| compound | system | method | remark | mean length of the stretching bonds [Å] | Cartesian force constant between the bond's two atoms (along the bond) [eV/Å²] |
|---|---|---|---|---|---|
| SiO₂ (amorphous, surface OH: 4.1 nm⁻²) | band of the Si-O stretch of OH bonded to Hf and Si (one mode per cell) at the reacting site after the step O-H* + O-Hf(OMe)3* → (O)2Hf(OMe)2* + MeOH (earlier: Hf(OMe)4 monomer binds at O-H and loses OMe as MeOH), cell area 1.5 nm² | r2SCAN+rVV10 | one small patch, and a learned potential made the glass; the product may have lower forms | 1.677 | 18.8 |